Simulation summary

compound; symmetry; system; theory; result
zinc-blende InP; F-43m; Cd on In's site next to Se on P's site, charge 0; r²SCAN; "mean QTAIM charge q(P) of 3 atoms 3.2 Å from the centre of the defect -0.81 e; mean QTAIM charge q(In) of 3 atoms 3.4 Å from the centre of the defect 0.85 e; mean QTAIM charge q(In) of 5 atoms 4.4 Å from the centre of the defect 0.82 e; mean QTAIM charge q(In) of 3 atoms 5.2 Å from the centre of the defect 0.82 e"
Ni2Al3; P-3m1; P trapped at a vacancy of Al, the lowest of the inequivalent Al sites, P next to 5 Ni and 6 Al; r²SCAN; "P Bader charge -0.78 e; volume of the P atom's Bader basin 18.7 Å3"